Q: What does DFT (r2SCAN) give for SiC4 in Pn-3m?
A: The shear modulus is 10 GPa and the E-modulus is 30 GPa.

Q: What does Boltzmann equation in r²SCAN+U, with Pb's mass set to 40 give for PbVO3 (lead vanadium oxide) in P4mm (temperature: 300, mass of: Pb, mass: 40.0) (remark: without scattering by spins)?
A: The κ_lat,b(300 K) from r²SCAN+U BTE calculations with the mass of one atomic species changed is 16.81 W m-1 K-1 and the phonon thermal conductivity in the c direction at room temperature from the BTE with r2SCAN+U force constants and an artificial mass for one element is 8.37 W m-1 K-1.

Task: estimate the r²SCAN+rVV10 result for the (011) surface of Rb2CuZnSiAs3 in Pm.
Answer: surface energy per unit area 0.45 J/m^2

Q: What does hybrid DFT (HSE06) give for AlReO4 in C2/m?
A: The computed bandgap energy is 0.39 eV.